First-principles data

## Ni2Sc2Zn, (010)-oriented film, ~8 Å thick, indexed on the ordered crystal's axes, outermost Ni replaced by Pt
DFT-PBEsol results
average nearest-neighbor distance: 2.454 angstrom
distance between the outermost atomic planes: 7.288 angstrom
distance from a substituent to the closest unsubstituted atom of the slab: 2.360 angstrom

## Al2InNP2(100) (space group I-4m2), 9.4 Å thick
hybrid DFT (HSE06) results
average nearest-neighbor distance: 2.151 angstrom
slab thickness d between the centres of the outermost atoms: 8.183 angstrom
minimum distance between any two atoms: 1.857 angstrom